Simulation summary

| formula | symmetry | system | functional | remark | calculated largest spacing between adjacent energy levels near the Fermi level [eV] | calculated highest occupied to lowest unoccupied eigenvalue gap [eV] | total magnetization of the cell [μ_B] | highest spin magnetic moment among all atomic sites [μ_B] |
|---|---|---|---|---|---|---|---|---|
| Ba₆ZrS₈ | Fm3̄m | P_S (5-fold site), 1 in 16 | SCAN0 | - | 2.178 | 0.000 | 1 | 0.352 |
| Rb2Mn3Se4 | Ibam | neutral Se vacancy, 36-atom cell | r2SCAN0 | not the ground state | 2.645 | 2.645 | 60 | 4.581 |